ordered inverse spinel dizinc titanate, P incorporated on the Zn sublattice (PZn) (4-fold site), 1 in 8 / DFT-PBEsol (remark: doubtful) / computed largest E_g near the Fermi energy: 1.379 eV; vs expt.: undoped Zn2TiO4 (cubic inverse spinel, Fd-3m): optical gap 3.56 eV (direct Tauc plot, phase assigned within multiphase powder, diffuse reflectance Tauc plot)